DFT results

compound, method, bulk elastic modulus [GPa], measured
NaCl-type tin monosulfide, DFT (PBEsol), 61, SnS (alpha): bulk modulus = 36.6 GPa